DFT results

| Crystal | Symmetry | Method | Result |
|---|---|---|---|
| trigonal ordered GaTe0.25Se0.5S0.25 | P3m1 | MACE-MPA-0+D3(BJ) (machine-learned potential) | formation enthalpy -0.53 eV atom⁻¹ |
| BaSrHfTiO6 | F-43m | mBJ | computed minimum direct energy gap 3.595 eV |